Q: What does ωB97M-V//ωB97X-D3(BJ) give for the gas-phase dissociation AlHEt2⁻ → AlHEt⁻ + C2H5 (remark: not checked against measurements; the ion is at best metastable)?
A: The dissociation energy at 0 K is 2.28 eV.

Q: What does harmonic transition-state theory on rev-vdW-DF2 give for CH3N(CH3)CHCH2* → CH3N(CH3)CCH2* + H* on Al/Ni-terminated NiAl(110) (remark: this method missed its lab check on barriers)?
A: The log10 of the forward rate constant in s⁻¹ (200 °C) is 4.0, the log10 of the forward rate constant in s⁻¹ (300 °C) is 5.7, the log10 of the forward rate constant in s⁻¹ (400 °C) is 6.9, the log10 of the backward rate constant in s⁻¹ (300 °C, per site at unit coverages) is 5.3 and the log10 of the reaction probability per collision from the gas (300 °C) is -5.2.

Task: estimate the binary-encounter-Bethe (BEB) theory on Hartree-Fock orbitals with an ωB97M-V threshold result for gaseous Hf(CF3)(OMe)3 (name: trimethoxo(trifluoromethyl)hafnium) (remark: not checked against measurements; Hartree-Fock's electronic state may differ from DFT's).
Answer: electron-impact ionization rate coefficient (Maxwellian electrons, kT = 2 eV) 1.8e-16 m³/s, electron-impact ionization rate coefficient (Maxwellian electrons, kT = 3 eV) 1.9e-15 m³/s, electron-impact ionization rate coefficient (Maxwellian electrons, kT = 5 eV) 1.6e-14 m³/s and electron-impact ionization rate coefficient (Maxwellian electrons, kT = 10 eV) 1e-13 m³/s

Task: estimate the r2SCAN+rVV10 result for Ca/Ta co-doped rocksalt AlN with 4.17% Ca and 2.08% Ta on the cation sites (fully relaxed, single Al45Ca2TaN48 SQS) (remark: not checked against measurements).
Answer: lattice constant a 4.087 Å